DFT results

- rutile-structured TiO2 with 2 lutetium substituted for titanium and 1 missing oxygen atom per 8 formula units, most stable configuration found, fully relaxed cell, orthorhombic Imm2: r2SCAN+rVV10 (remark: not checked against measurements) mean bond length of Ti 1.909 Å, shortest bond of Ti 1.764 Å, effective coordination number of Ti 5, largest displacement of Ti from its ideal site 0.43 Å, mean bond length of Lu 2.177 Å, shortest bond of Lu 2.149 Å
- anatase TiO2 with 2 Y for Ti and 2 interstitial H in 8 formula units, lowest arrangement found, stress-free, space group P1: r2SCAN+rVV10 (remark: not checked against measurements; the anatase cell is partly reconstructed) mean bond length of Ti 1.911 Å, effective coordination number of Ti 5.1, mean bond length of Y 2.312 Å, effective coordination number of Y 6.6, mean bond length of H 1.040 Å, effective coordination number of H 1.1